DFT-LDA run on ScMnF5 (C2/c) finished: maximum spin magnetic moment on a single atom = 4.860 μB
r2SCAN meta-GGA run on NaCr₃O₈ (#12) finished: maximum spin magnetic moment on a single atom = 2.395 μB